Relaxed structures from a DFT study of interstitial Na near the interface of amorphous Al2O3 on amorphous InGa3Zn2O8

They can include metastable forms and reference structures, such as a clean host or a free molecule. Learned potentials proposed many of the starting structures, and made any amorphous part.

A periodic cell (Al52Ga30In10NaO158Zn20, net moment 1 μB), relaxed in r2SCAN:
271
Lattice="11 0 0 0 11 0 0 0 25.3497" pbc="T T T"
Ga 8.358 3.737 0.149
O 0.26 9.909 0.221
O 7.878 9.196 0.345
In 2.47 3.898 0.465
Zn 3.59 0.701 0.68
Ga 5.508 5.202 0.945
O 5.835 7.165 0.896
Ga 9.609 9.115 0.91
Zn 7.958 0.839 1.041
Ga 3.262 7.333 1.05
O 3.665 5.504 1.129
O 5.734 3.198 1.182
O 1.43 7.744 1.226
O 9.051 5.084 1.33
In 10.962 6.138 1.313
O 8.893 2.568 1.543
Na 7.963 6.892 1.613
O 2.989 2.297 1.688
O 3.292 10.094 1.683
O 0.373 0.929 1.774
Zn 10.815 2.821 1.811
Zn 1.414 9.915 1.851
O 6.374 0.47 2.166
O 9.026 10.554 2.151
O 9.88 7.799 2.296
O 0.798 4.395 2.352
Ga 6.017 2.178 2.652
O 6.01 5.431 2.808
O 3.913 7.811 2.751
Zn 8.421 4.146 3.038
Ga 10.297 0.349 3.247
Ga 5.62 7.237 3.208
O 7.273 8.022 3.393
Ga 3.81 9.835 3.416
Ga 2.811 2.016 3.464
In 7.248 10.094 3.471
O 0.43 9.835 3.612
O 7.345 2.682 3.837
O 4.631 2.538 3.894
O 0.976 6.677 3.869
Ga 10.824 8.086 3.859
Zn 4.798 4.58 3.988
O 2.838 0.331 4.087
Ga 1.28 4.764 4.109
O 10.089 1.892 4.252
Zn 2.826 7.105 4.359
O 5.374 9.81 4.361
O 1.773 2.924 4.627
O 8.604 5.225 4.632
Zn 8.345 7.051 4.598
O 3.104 5.19 4.713
O 8.706 10.774 4.866
O 2.929 8.907 5.015
Ga 8.322 1.664 5.068
O 5.122 7.214 5.09
Zn 1.629 10.379 5.169
O 9.847 7.973 5.449
Ga 5.38 2.428 5.624
O 5.829 4.215 5.727
O 6.638 1.144 5.931
Zn 10.739 2.849 5.872
O 0.519 4.667 5.852
Ga 4.604 8.85 5.936
Zn 4.779 5.899 6.402
O 8.791 2.782 6.533
In 7.737 4.77 6.542
In 2.427 3.848 6.597
Zn 10.756 6.26 6.673
In 9.203 9.685 6.683
O 0.5 10.238 6.665
O 3.974 2.374 6.799
O 4.527 10.449 6.953
O 7.137 9.211 7.131
Ga 6.309 10.839 7.234
O 1.397 7.03 7.376
O 0.955 2.404 7.481
O 9.199 5.776 7.581
O 6.28 6.091 7.639
Zn 1.496 0.527 7.81
O 3.666 5.088 7.776
O 4.211 8.064 7.769
Ga 0.882 8.695 7.767
O 8.976 0.228 8.165
O 10.128 8.686 8.376
Ga 4.48 1.913 8.504
In 8.094 2.143 8.514
O 6.169 1.133 8.618
Zn 2.916 6.713 8.72
Ga 3.879 9.807 8.662
O 7.146 4.005 8.775
In 6.213 7.875 8.762
O 2.015 9.604 8.83
O 3.202 0.722 8.95
Ga 5.42 4.861 8.901
Ga 0.389 2.732 9.248
Zn 8.844 5.101 9.335
O 9.658 3.224 9.574
O 5.485 9.691 9.64
O 4.576 3.3 9.703
O 0.277 0.896 9.809
O 1.643 3.962 9.827
Ga 9.52 7.885 9.891
Ga 9.619 10.961 9.901
O 4.865 6.315 9.966
O 7.786 7.341 9.992
Zn 1.947 0.066 10.401
Zn 6.311 0.209 10.549
O 10.048 6.231 10.484
O 8.197 1.02 10.6
O 2.068 6.964 10.579
Ga 3.119 3.358 10.83
O 9.85 9.446 10.979
In 0.779 5.399 11.212
O 3.023 9.791 11.298
O 2.492 1.769 11.534
In 9.175 2.6 11.712
Zn 7.903 6.331 11.744
Ga 4.488 6.371 11.772
Ga 2.209 8.291 11.883
O 5.336 1.018 12.037
O 3.542 4.699 12.043
O 0.02 3.537 12.074
O 8.18 4.448 12.119
O 6.122 6.895 12.427
Zn 3.696 0.158 12.515
O 10.299 1.045 12.812
Ga 1.077 1.553 12.769
Ga 9.889 9.102 12.848
O 3.516 7.475 12.96
O 8.536 7.838 12.989
O 0.664 8.341 13.01
O 0.694 5.654 13.316
Ga 6.196 1.86 13.387
O 1.976 0.05 13.473
Ga 6.772 8.246 13.543
O 8.04 2.113 13.633
O 5.99 3.671 13.67
Al 0.17 4.071 13.849
Zn 4.109 4.129 13.763
Al 7.827 4.096 13.822
O 6.591 10.04 13.772
O 1.374 2.782 14.047
Al 0.738 7.079 14.292
O 9.728 10.022 14.44
Ga 9.462 0.936 14.581
O 9.545 4.036 14.584
O 7.51 5.61 14.789
Al 3.773 7.513 14.796
O 4.222 5.712 15.004
O 5.535 1.363 15.105
O 5.785 7.623 15.087
O 3.404 9.313 15.079
Al 2.031 10.478 15.113
O 2.13 6.836 15.286
O 10.366 7.289 15.345
Al 6.502 10.85 15.306
O 3.323 3.439 15.51
Al 5.893 5.798 15.618
Al 8.801 6.499 15.715
Al 1.516 2.513 15.816
O 8.094 0.372 15.914
O 10.569 1.911 15.882
O 0.856 4.306 15.876
Al 2.565 5.146 15.852
O 2.332 0.949 16.036
Al 9.98 9.004 15.952
O 0.717 9.665 16.03
Al 4.833 2.704 16.15
O 8.294 8.219 16.081
Al 9.861 3.577 16.373
O 5.859 4.134 16.476
O 5.777 9.819 16.513
Al 6.621 8.223 16.73
Al 4.11 9.372 16.72
O 9.048 5.195 16.928
O 8.162 2.884 16.952
O 4.128 7.664 17.024
O 6.737 6.383 17.175
Al 7.378 4.435 17.36
Al 8.056 1.223 17.47
O 4.392 1.952 17.643
O 2.665 5.314 17.601
O 2.972 10.204 17.657
O 1.638 2.578 17.762
Al 1.215 9.639 17.76
Al 2.769 1.034 17.902
Al 2.947 6.991 18.139
O 10.267 9.134 18.096
O 10.415 3.483 18.188
O 1.483 7.972 18.219
O 6.624 0.641 18.325
Al 1.284 4.35 18.329
O 9.448 0.828 18.491
Al 0.015 1.816 18.53
O 6.937 8.562 18.454
O 0.991 0.226 18.577
O 0.214 5.745 18.583
Al 9.556 5.071 18.944
Al 7.338 6.857 18.921
Al 10.842 7.453 18.942
O 7.6 4.795 19.083
O 9.085 6.881 19.081
Al 5.213 1.583 19.195
Al 9.536 10.254 19.348
Al 6.47 10.093 19.361
O 3.483 0.96 19.66
O 4.835 9.373 19.687
O 3.537 6.824 19.775
O 6.007 2.958 20.108
O 1.975 4.258 20.061
O 6.041 6.466 20.073
O 0.563 1.91 20.247
O 8.037 10.075 20.236
Al 1.079 0.16 20.476
Al 6.221 4.734 20.513
O 5.798 0.502 20.616
O 2.206 9.754 20.598
O 9.881 4.69 20.666
O 0.275 7.515 20.662
Al 4.992 7.845 20.654
Al 3.878 10.509 20.676
Al 3.013 5.521 20.815
O 10.529 10.333 20.77
Al 1.39 3.049 21.244
O 4.447 4.667 21.422
Al 6.611 1.878 21.46
Al 0.125 5.841 21.524
Al 1.811 8.159 21.532
O 6.333 8.539 21.676
O 1.873 6.261 21.927
O 3.673 8.163 21.91
Al 7.679 9.557 21.899
O 8.299 2.338 21.951
O 7.253 4.894 22.022
Al 8.943 4.225 22.127
O 2.772 2.453 22.24
O 1.097 0.406 22.278
O 0.525 4.001 22.411
O 4.002 10.925 22.486
Al 10.712 10.184 22.592
Al 4.179 3.435 22.671
O 9.846 6.054 22.73
O 9.179 9.068 22.725
O 5.673 2.505 22.829
O 7.163 0.063 22.873
Al 2.573 0.833 23.048
O 0.89 8.824 23.036
Al 8.469 1.306 23.417
Al 6.651 5.758 23.46
Al 9.322 7.48 23.54
Al 4.248 7.909 23.523
O 5.094 6.421 23.611
Al 5.447 10.802 23.562
O 10.002 0.499 23.862
O 9.329 3.801 23.896
Al 0.085 3.993 24.083
O 7.666 7.088 24.052
O 5.401 9.147 24.196
O 4.065 3.536 24.429
O 2.13 0.609 24.703
Al 5.705 2.61 24.75
O 2.912 8.003 24.669
O 7.542 1.972 24.786
O 6.712 4.58 24.836
Al 1.081 8.367 24.787
O 5.098 0.913 24.865
O 0.958 5.194 25.024
O 10.332 7.65 24.99
Al 6.628 8.2 25.035
O 0.495 2.63 25.14
Al 0.419 0.795 25.217

A periodic cell (Al52Ga30In10NaO158Zn20, net moment 1 μB), relaxed in r2SCAN:
271
Lattice="11 0 0 0 11 0 0 0 25.3497" pbc="T T T"
Ga 8.404 3.757 0.05
O 9.651 5.149 0.166
O 7.896 9.345 0.202
In 2.45 3.884 0.304
O 0.358 10.067 0.266
Zn 7.442 0.244 0.578
Zn 3.626 0.775 0.661
Ga 5.539 5.132 0.907
O 6.066 7.083 0.918
Ga 9.662 9.193 0.907
Ga 3.301 7.316 0.992
O 5.74 3.146 1.144
O 3.728 5.498 1.082
In 0.16 6.243 1.217
O 1.524 7.882 1.224
Na 8.197 6.504 1.544
O 2.975 2.364 1.641
O 0.231 1.185 1.727
Zn 10.667 3.068 1.735
O 3.351 10.179 1.682
O 8.702 3.269 1.806
Zn 1.49 9.904 1.878
O 6.276 0.355 2.131
O 8.995 10.574 2.121
O 9.915 7.777 2.228
O 0.739 4.545 2.368
Ga 6.015 2.087 2.588
O 4.033 7.824 2.645
O 6.114 5.329 2.78
Ga 10.284 0.442 3.143
Ga 5.728 7.198 3.065
O 7.359 8.006 3.278
Ga 2.785 2.071 3.415
Zn 8.029 4.12 3.367
Ga 3.893 9.945 3.41
In 7.3 10.082 3.462
O 0.397 9.894 3.556
O 4.623 2.527 3.832
Ga 10.797 8.123 3.83
Zn 4.783 4.564 3.945
O 1.034 6.793 3.873
O 7.192 2.452 3.982
O 2.809 0.382 4.05
Ga 1.278 4.867 4.098
Zn 2.916 7.163 4.241
O 10.031 1.847 4.31
O 5.438 9.881 4.381
O 1.758 2.995 4.577
O 3.129 5.248 4.661
O 8.519 5.295 4.722
Zn 8.26 7.13 4.688
O 3.01 8.951 4.932
O 8.66 10.704 4.935
O 5.222 7.223 5.004
Zn 1.633 10.359 5.12
Ga 8.337 1.564 5.194
O 9.843 7.979 5.436
Ga 5.465 2.408 5.544
O 5.844 4.222 5.672
Zn 10.725 2.91 5.833
O 0.518 4.717 5.827
Ga 4.676 8.849 5.893
O 6.683 1.164 6.143
Zn 4.781 5.924 6.334
In 2.447 3.838 6.538
O 8.806 2.805 6.564
In 7.707 4.774 6.632
O 4.018 2.376 6.722
Zn 10.745 6.266 6.7
In 9.182 9.643 6.712
O 0.553 10.229 6.667
O 4.544 10.433 6.947
O 7.118 9.152 7.161
O 0.945 2.448 7.446
O 1.385 7.028 7.394
Ga 6.315 10.793 7.351
O 9.192 5.804 7.624
O 6.246 6.076 7.626
O 3.663 5.091 7.72
O 4.221 8.034 7.704
Zn 1.472 0.572 7.755
Ga 0.896 8.7 7.782
O 8.91 0.201 8.169
Ga 4.445 1.89 8.437
O 10.137 8.695 8.387
In 8.044 2.128 8.523
Ga 3.862 9.766 8.614
O 6.117 1.112 8.715
Zn 2.909 6.705 8.697
O 7.115 3.999 8.772
In 6.191 7.835 8.779
O 3.14 0.706 8.867
Ga 5.365 4.838 8.869
O 2.041 9.497 8.913
Ga 0.368 2.733 9.221
Zn 8.854 5.09 9.372
O 9.635 3.209 9.571
O 4.52 3.277 9.65
O 5.461 9.671 9.616
O 0.266 0.876 9.745
O 1.623 3.948 9.824
O 4.846 6.296 9.948
Ga 9.514 7.871 9.889
Ga 9.6 10.957 9.898
O 7.785 7.306 9.989
Zn 1.944 0.036 10.363
O 10.073 6.234 10.49
Zn 6.261 0.203 10.575
O 8.184 1.013 10.608
O 2.129 6.927 10.61
Ga 3.098 3.326 10.818
O 9.825 9.438 10.975
In 0.795 5.387 11.217
O 3.014 9.8 11.334
O 2.467 1.735 11.515
In 9.165 2.593 11.712
Zn 7.858 6.32 11.748
Ga 4.433 6.365 11.755
Ga 2.207 8.292 11.889
O 3.536 4.665 12.033
O 5.31 1.014 12.067
O 0.003 3.535 12.075
O 8.159 4.441 12.115
O 6.077 6.901 12.406
Zn 3.67 0.156 12.55
O 10.288 1.037 12.804
Ga 1.067 1.534 12.77
Ga 9.868 9.081 12.836
O 3.493 7.461 12.983
O 8.505 7.827 12.986
O 0.645 8.324 12.996
O 0.719 5.636 13.316
Ga 6.187 1.851 13.408
O 1.951 0.041 13.502
Ga 6.739 8.236 13.536
O 8.033 2.107 13.639
O 5.98 3.661 13.684
Al 0.169 4.061 13.849
Zn 4.098 4.122 13.764
Al 7.818 4.087 13.823
O 6.574 10.03 13.783
O 1.378 2.773 14.037
Al 0.741 7.066 14.28
O 9.72 10.011 14.424
Ga 9.453 0.929 14.577
O 9.539 4.045 14.579
O 7.497 5.596 14.794
Al 3.761 7.505 14.82
O 4.21 5.7 15.013
O 5.53 1.351 15.125
O 5.784 7.607 15.095
O 3.395 9.309 15.094
Al 2.017 10.467 15.141
O 2.114 6.83 15.302
O 10.358 7.278 15.316
Al 6.494 10.836 15.32
O 3.312 3.429 15.517
Al 5.881 5.78 15.629
Al 8.801 6.481 15.703
Al 1.504 2.509 15.812
O 8.093 0.355 15.918
O 10.564 1.912 15.865
O 0.84 4.297 15.86
Al 2.549 5.136 15.857
Al 9.972 8.988 15.92
O 2.313 0.946 16.048
O 8.3 8.201 16.09
O 0.693 9.653 16.053
Al 4.819 2.693 16.162
Al 9.864 3.576 16.368
O 5.85 4.118 16.491
O 5.773 9.8 16.527
Al 6.623 8.204 16.731
Al 4.101 9.363 16.739
O 8.165 2.875 16.932
O 9.049 5.192 16.93
O 4.114 7.648 17.01
O 6.734 6.361 17.188
Al 7.381 4.418 17.357
Al 8.056 1.218 17.471
O 2.657 5.303 17.605
O 4.371 1.935 17.652
O 2.945 10.193 17.654
O 1.625 2.587 17.769
Al 1.189 9.625 17.791
Al 2.743 1.025 17.908
Al 2.945 6.98 18.142
O 10.401 3.488 18.201
O 10.286 9.127 18.162
O 6.623 0.634 18.327
O 1.487 7.962 18.261
Al 1.294 4.349 18.364
O 9.454 0.841 18.49
O 6.947 8.539 18.454
O 0.987 0.241 18.586
Al 0.013 1.832 18.557
O 0.22 5.742 18.603
Al 9.567 5.07 18.947
Al 7.345 6.843 18.925
Al 10.843 7.446 18.996
O 7.61 4.735 19.09
O 9.083 6.859 19.1
Al 5.189 1.558 19.196
Al 6.465 10.063 19.345
Al 9.552 10.279 19.366
O 4.819 9.329 19.63
O 3.441 0.938 19.667
O 3.583 6.798 19.756
O 1.981 4.274 20.091
O 6.07 6.429 20.083
O 5.994 2.877 20.154
O 8.038 10.096 20.22
O 0.57 1.95 20.269
Al 1.119 0.191 20.472
Al 6.219 4.675 20.493
O 5.718 0.409 20.58
Al 5.019 7.827 20.62
O 2.207 9.743 20.595
O 9.883 4.722 20.702
O 0.262 7.483 20.724
Al 3.891 10.474 20.664
Al 3.053 5.52 20.818
O 10.55 10.383 20.78
Al 1.389 3.08 21.307
O 4.495 4.667 21.421
Al 6.614 1.677 21.488
Al 1.827 8.167 21.54
Al 0.21 5.787 21.599
O 6.365 8.547 21.636
O 8.315 2.204 21.734
Al 8.855 3.962 21.907
O 1.956 6.306 21.927
O 3.724 8.187 21.888
Al 7.702 9.585 21.892
O 7.287 4.846 21.987
O 2.829 2.471 22.206
O 1.139 0.446 22.264
O 0.592 4.082 22.473
O 3.999 10.922 22.509
Al 4.253 3.411 22.64
Al 10.738 10.247 22.592
O 9.215 9.091 22.71
O 7.116 0.109 22.784
O 5.744 2.467 22.835
Al 2.597 0.887 23.034
O 10.133 6.033 22.988
O 0.942 8.901 23.033
Al 8.726 1.641 23.419
Al 6.741 5.757 23.421
Al 4.306 7.912 23.492
Al 5.468 10.767 23.521
O 9.266 3.467 23.612
O 5.197 6.45 23.636
Al 9.44 7.518 23.554
O 10.081 0.572 23.845
O 7.768 7.094 24.006
Al 10.857 4.472 24.118
O 5.468 9.125 24.196
O 4.143 3.504 24.398
O 2.981 8.066 24.645
O 2.154 0.84 24.703
Al 5.766 2.583 24.726
O 6.766 4.561 24.797
Al 1.159 8.522 24.78
O 5.241 0.844 24.9
O 7.658 1.931 24.861
O 1.226 5.393 24.93
O 10.4 7.864 24.996
Al 6.705 8.153 25.003
O 0.387 2.879 25.127
Al 0.427 1.005 25.22

A periodic cell (Al52Ga30In10NaO158Zn20, charge +1), relaxed in r2SCAN:
271
Lattice="11 0 0 0 11 0 0 0 25.3497" pbc="T T T"
Ga 8.405 3.753 0.046
O 9.654 5.143 0.168
O 7.871 9.346 0.226
In 2.453 3.878 0.287
O 0.358 10.071 0.28
Zn 7.307 0.223 0.502
Zn 3.632 0.781 0.654
Ga 5.538 5.129 0.904
O 6.061 7.084 0.931
Ga 9.649 9.203 0.92
Ga 3.296 7.304 0.993
O 5.741 3.144 1.143
O 3.727 5.488 1.091
In 0.154 6.245 1.213
O 1.522 7.88 1.236
Na 8.203 6.514 1.494
O 2.975 2.369 1.641
O 0.23 1.203 1.725
Zn 10.665 3.085 1.72
O 3.362 10.201 1.703
O 8.695 3.276 1.81
Zn 1.506 9.89 1.872
O 6.278 0.359 2.143
O 9.916 7.768 2.246
O 9.014 10.544 2.166
O 0.705 4.564 2.397
Ga 6.031 2.095 2.588
O 4.03 7.822 2.644
O 6.119 5.327 2.784
Ga 5.728 7.2 3.046
Ga 10.306 0.444 3.133
O 7.356 8.005 3.281
Ga 2.792 2.08 3.415
Zn 8.02 4.129 3.362
Ga 3.903 9.968 3.428
In 7.312 10.081 3.452
O 0.422 9.899 3.559
O 4.633 2.537 3.83
Ga 10.818 8.134 3.83
Zn 4.78 4.571 3.937
O 1.049 6.805 3.922
O 7.197 2.45 3.996
O 2.826 0.403 4.08
Ga 1.278 4.88 4.112
Zn 2.938 7.17 4.248
O 10.045 1.813 4.337
O 5.453 9.888 4.39
O 1.762 3 4.58
Zn 8.306 7.113 4.631
O 3.135 5.244 4.671
O 8.536 5.284 4.726
O 3.016 8.967 4.939
O 5.202 7.231 5.002
O 8.625 10.697 4.97
Zn 1.639 10.373 5.124
Ga 8.345 1.559 5.205
O 9.844 7.99 5.428
Ga 5.485 2.42 5.535
O 5.857 4.235 5.668
Zn 10.741 2.902 5.832
O 0.533 4.709 5.849
Ga 4.679 8.856 5.896
O 6.694 1.19 6.175
Zn 4.785 5.926 6.328
In 2.462 3.829 6.532
O 8.822 2.809 6.566
In 7.711 4.781 6.631
O 4.041 2.389 6.721
Zn 10.756 6.258 6.715
In 9.18 9.637 6.715
O 0.541 10.229 6.654
O 4.551 10.44 6.951
O 7.122 9.161 7.183
O 0.965 2.433 7.449
O 1.393 7.035 7.389
Ga 6.318 10.8 7.355
O 9.194 5.806 7.622
O 6.244 6.084 7.628
O 3.664 5.094 7.712
O 4.216 8.047 7.719
Zn 1.464 0.547 7.786
Ga 0.896 8.702 7.77
O 8.928 0.205 8.168
Ga 4.462 1.901 8.436
O 10.138 8.684 8.371
In 8.052 2.13 8.516
Ga 3.864 9.784 8.621
O 6.129 1.118 8.723
Zn 2.914 6.704 8.697
O 7.118 4 8.756
In 6.183 7.841 8.787
O 3.161 0.724 8.874
Ga 5.368 4.846 8.864
O 2.027 9.557 8.871
Ga 0.378 2.741 9.216
Zn 8.854 5.093 9.373
O 9.643 3.211 9.557
O 4.527 3.29 9.645
O 5.468 9.682 9.617
O 0.277 0.884 9.736
O 1.628 3.959 9.813
O 4.842 6.298 9.947
Ga 9.513 7.877 9.882
Ga 9.61 10.973 9.899
O 7.786 7.308 9.978
Zn 1.965 0.07 10.377
O 10.076 6.241 10.473
Zn 6.264 0.213 10.579
O 8.195 1.026 10.598
O 2.105 6.946 10.583
Ga 3.102 3.339 10.813
O 9.829 9.448 10.956
In 0.794 5.396 11.213
O 3.022 9.799 11.309
O 2.468 1.749 11.505
In 9.177 2.602 11.713
Zn 7.867 6.333 11.75
Ga 4.449 6.366 11.76
Ga 2.209 8.294 11.877
O 3.537 4.675 12.025
O 5.309 1.017 12.06
O 0.009 3.548 12.066
O 8.162 4.45 12.092
O 6.088 6.916 12.396
Zn 3.687 0.134 12.557
O 10.298 1.038 12.783
Ga 1.077 1.537 12.771
Ga 9.875 9.097 12.829
O 3.495 7.468 12.966
O 8.508 7.849 12.962
O 0.647 8.334 12.978
O 0.717 5.65 13.303
Ga 6.188 1.86 13.401
O 1.963 0.04 13.487
Ga 6.745 8.25 13.534
O 8.037 2.112 13.616
O 5.984 3.672 13.656
Zn 4.099 4.127 13.761
Al 7.82 4.102 13.806
O 6.571 10.044 13.77
Al 0.177 4.074 13.852
O 1.388 2.782 14.024
Al 0.739 7.078 14.271
O 9.723 10.024 14.413
Ga 9.453 0.938 14.569
O 9.536 4.05 14.561
O 7.499 5.613 14.773
Al 3.763 7.514 14.813
O 4.212 5.71 14.998
O 5.529 1.363 15.113
O 5.784 7.619 15.083
O 3.4 9.319 15.079
Al 2.02 10.475 15.135
O 2.116 6.842 15.287
O 10.354 7.29 15.302
Al 6.494 10.847 15.312
O 3.314 3.44 15.509
Al 5.884 5.79 15.617
Al 8.798 6.493 15.697
O 10.564 1.923 15.845
Al 1.507 2.52 15.803
O 0.839 4.309 15.83
Al 2.549 5.149 15.847
O 8.093 0.366 15.907
Al 9.972 9 15.917
O 2.315 0.957 16.036
O 0.695 9.661 16.043
O 8.297 8.215 16.075
Al 4.819 2.703 16.157
Al 9.858 3.582 16.357
O 5.855 4.128 16.473
O 5.773 9.811 16.518
Al 6.623 8.214 16.723
Al 4.101 9.371 16.729
O 8.164 2.881 16.922
O 9.048 5.199 16.916
O 4.111 7.655 16.997
O 6.737 6.371 17.175
Al 7.382 4.425 17.349
Al 8.055 1.225 17.464
O 4.371 1.945 17.645
O 2.652 5.313 17.595
O 2.945 10.202 17.642
O 1.623 2.598 17.758
Al 1.188 9.633 17.782
Al 2.742 1.034 17.9
Al 2.946 6.989 18.137
O 10.283 9.135 18.149
O 10.399 3.495 18.191
O 6.622 0.643 18.321
O 1.487 7.971 18.257
Al 1.3 4.356 18.366
O 6.946 8.547 18.445
O 9.453 0.846 18.482
O 0.988 0.249 18.58
Al 0.011 1.84 18.552
O 0.222 5.747 18.605
Al 9.567 5.075 18.943
Al 7.345 6.851 18.917
Al 10.844 7.452 18.991
O 7.609 4.744 19.082
O 9.084 6.866 19.089
Al 5.189 1.568 19.191
Al 6.464 10.072 19.335
Al 9.548 10.283 19.358
O 4.821 9.335 19.631
O 3.443 0.946 19.659
O 3.586 6.804 19.752
O 1.989 4.278 20.088
O 6.075 6.44 20.082
O 5.992 2.887 20.152
O 8.035 10.095 20.216
O 0.569 1.957 20.264
Al 1.114 0.196 20.467
Al 6.221 4.686 20.489
O 5.72 0.418 20.577
Al 5.019 7.834 20.622
O 2.207 9.751 20.595
O 9.88 4.732 20.701
O 0.258 7.493 20.721
Al 3.889 10.484 20.655
Al 3.054 5.529 20.816
O 10.546 10.386 20.775
Al 1.388 3.087 21.302
O 4.498 4.681 21.429
Al 6.615 1.687 21.48
Al 1.824 8.173 21.537
Al 0.207 5.797 21.595
O 8.315 2.208 21.733
O 6.357 8.55 21.654
Al 8.854 3.964 21.904
O 1.953 6.312 21.923
O 3.721 8.186 21.891
Al 7.702 9.586 21.887
O 7.286 4.85 21.989
O 2.826 2.475 22.204
O 1.131 0.451 22.262
O 0.593 4.089 22.47
O 3.995 10.93 22.505
Al 4.253 3.411 22.632
Al 10.734 10.25 22.587
O 9.212 9.096 22.713
O 7.12 0.109 22.786
O 5.741 2.462 22.832
Al 2.59 0.89 23.027
O 10.142 6.043 22.996
O 0.936 8.904 23.038
Al 8.729 1.642 23.416
Al 6.742 5.763 23.421
Al 4.299 7.921 23.495
Al 5.467 10.765 23.498
O 9.269 3.47 23.611
Al 9.441 7.526 23.557
O 5.208 6.471 23.671
O 10.083 0.575 23.85
O 7.773 7.093 24.021
Al 10.859 4.481 24.11
O 5.457 9.136 24.205
O 4.147 3.499 24.395
O 2.159 0.84 24.703
Al 5.776 2.592 24.717
O 2.974 8.067 24.654
O 6.764 4.563 24.798
Al 1.151 8.527 24.783
O 5.274 0.831 24.908
O 7.655 1.94 24.854
O 1.228 5.397 24.937
O 10.387 7.874 25.011
Al 6.688 8.146 24.998
O 0.397 2.885 25.125
Al 0.428 1.006 25.218
